DFT results

Within r2SCAN, Sr₃Ag₄Zn₄ in Immm is found to have a bulk modulus B0 of 47 GPa.

RbHgIrCl₆ in P312 was studied in r2SCAN, where its r2SCAN-calculated gap in the absence of spin-orbit effects equals 2.44 eV.

Ba₂CeMnS₅ in Cmc2₁ was studied in r2SCAN+rVV10, where its energy offset ΔE to the next same-spin valence band equals 0.00 eV.

Within r2SCAN, SrCu₈P₄ in I4/m is found to have a N(EF) of 0.28 per eV per atom.

TaGa₂Al in I4̄m2 was studied in r2SCAN, where its reflectance at 450 nm equals 56 %, its reflectance at 550 nm equals 51 %, its reflectance at 633 nm equals 53 % and its reflectance at 650 nm equals 53 %.

Within r2SCAN, PdPtCuIn in I4̄m2 is found to have an orbital-resolved DOS at EF for Pd 4d (eV⁻¹ per Pd atom) of 0.14, an orbital-resolved DOS at EF for Pt 5d (eV⁻¹ per Pt atom) of 0.15, an orbital-resolved DOS at EF for Cu 3d (eV⁻¹ per Cu atom) of 0.11, an orbital-resolved DOS at EF for In 5s (eV⁻¹ per In atom) of 0.061 and an orbital-resolved DOS at EF for In 5p (eV⁻¹ per In atom) of 0.27.

RaCO3 in Pnma was studied in r2SCAN, where its C–O nearest-neighbor distance equals 1.29 Å and its Ra–O nearest-neighbor distance equals 2.83 Å.

Mg₂ZrS₄ in P4₁22 was studied in r2SCAN, where its calculated E_gap equals 1.9 eV.

Within r2SCAN, Zr₃Al₂ in P4/mbm is found to have a small-sphere absorption in water over the 400–700 nm range of 16 μm²/μm³ and a small-sphere absorption in water over the 700–1350 nm range of 7.8 μm²/μm³.

Within r2SCAN+rVV10, C₁₅H₂₂AlNO in P1̄ is found to have an electron effective mass of 2.50 m_0.

Y₄GaSeS₂ in P2/m was studied in r2SCAN, where its imaginary dielectric function ε2 (interband only) at 0.5 eV equals 20, its imaginary dielectric function ε2 (interband only) at 0.75 eV equals 19, its imaginary dielectric function ε2 (interband only) at 1 eV equals 18, its imaginary dielectric function ε2 (interband only) at 1.25 eV equals 14, its imaginary dielectric function ε2 (interband only) at 1.5 eV equals 11 and its imaginary dielectric function ε2 (interband only) at 2 eV equals 8.9.

Ag₃RuO₄ in P1̄ was studied in r2SCAN, where its hull distance equals 23 meV atom⁻¹, its atomisation energy per atom equals 3.82 eV/atom and its density ρ equals 7.66 g/cm³.

Within r2SCAN, Li₂IrCuH₆ in P3̄m1 is found to have an average volume per atom of 10 A^3/atom.

Within HSE06, Mg2MnBr6 in P-31m is found to have a calculated Eg (direct) of 5.01 eV.

Ti2CoZn2 in I4/mmm was studied in r2SCAN, where its μ0M equals 0.24 T and its spin polarization at the Fermi level equals 3 %.

Within r2SCAN+U, Ag3NiBr2F6 in C2/m is found to have an average volume per atom of 17 A^3/atom.

KAgAmTe₃ in Cmcm was studied in r2SCAN+rVV10, where its calculated energy gap including spin-orbit interaction equals 0.00 eV.

Within r2SCAN, γ-sodium hexafluorozirconate is found to have an elastic tensor component C44 of 23.7 GPa, an elastic tensor component C55 of 13.7 GPa, an elastic tensor component C66 of 24.3 GPa, an elastic tensor component C15 of 1.0 GPa, an elastic tensor component C25 of 4.4 GPa and an elastic tensor component C35 of 5.1 GPa.

Rb₆BaBr₈ in Fm3̄m was studied in r2SCAN+rVV10, where its average volume per atom equals 43 A^3/atom.

Ca₃Cu₈Sn₄ in P6₃mc was studied in r2SCAN, where its calculated E_gap equals 0.0 eV.

K2TaF7 in P21/c was studied in r2SCAN, where its occupation n_3p per K atom equals 6.0, its normalized first moment of the occupied K 3p projected density of states about the VBM equals -8.95 eV, its occupation n_5d per Ta atom equals 2.0, its normalized first moment of the occupied Ta 5d projected density of states about the VBM equals -3.29 eV, its occupation n_2p per F atom equals 5.6 and its normalized first moment of the occupied F 2p projected density of states about the VBM equals -1.60 eV.

Within HSE06, KBi(SO₄)Cl₂ in P2₁2₁2₁ is found to have a calculated E_gap of 5.3 eV.

Within r2SCAN, YPt2GeSi in P4/nmm is found to have a reflectance at 450 nm of 39 %, a reflectance at 550 nm of 41 %, a reflectance at 633 nm of 46 % and a reflectance at 650 nm of 48 %.

CuMnSn₂Se₅ in Cmc2₁ was studied in r2SCAN, where its mean Bader atomic volume of copper equals 14.0 Å3, its mean Bader atomic volume of manganese equals 11.3 Å3, its mean Bader atomic volume of tin equals 22.5 Å3 and its mean Bader atomic volume of selenium equals 28.1 Å3.